Zn diffusion along the coincidence interface of Cu(111) with Ti(0001), commensurate 4:3 supercell, rotated 30°, with Ti strained -0.6%/-0.6% by RPBE (remark: the same calculation in r2SCAN missed its lab check; an idealized interface; may depend on the cell's width) -> migration barrier of the Zn interstitial or interstitialcy (along [-101]) 0.49 eV, migration barrier of the Zn interstitial or interstitialcy (along [1-21]) 0.49 eV